Formula; Functional; Remark; Result
amorphous Sb40S37Se23; r2SCAN with HSE06's shift; "a learned potential made the glass; this method failed a lab check: Tauc gap, between like materials"; calculated Tauc gap 1.64 eV
melt-quenched amorphous CH (atomic ratio C:H = 50:50, 2.296 g/cc); r2SCAN+rVV10; a learned potential made the glass; "modulus of elasticity 300 GPa; mean coordination 3.82; bond length (mean) 1.491 Å; formation energy per atom 0.204 eV atom⁻¹; hydrostatic pressure 35 GPa"